First-principles data

We ran HSEsol on GaZn2Mg9Se12 (Cm) and found that its net moment is 0.00 μB per atom.

We ran r2SCAN+rVV10 on CdHg3O4 (C2) and found that its net moment is 0.00 μB per atom.

We ran DFT-r2SCAN on Ta5CrS4 (Aem2) (remark: the magnetic order is undecided) and found that its net moment is 0.10 μB per atom.

When V3Y4SiO16 (Cm) is calculated with r2SCAN+U (remark: the magnetic order is undecided), the net moment is 0.04 μB per atom.

We ran DFT-r2SCAN on Hf5Pb2N4 (P-6m2) and found that its net moment is 0.00 μB per atom.

When Ti6GaC5Sb (P3m1) is calculated with DFT-r2SCAN, the net moment is 0.00 μB per atom.

We ran DFT-r2SCAN on Pd3MgB (Pm-3m) and found that its net moment is 0.00 μB per atom.

When Sc6Nb3C8 (P1) is calculated with DFT-r2SCAN, the net moment is 0.05 μB per atom.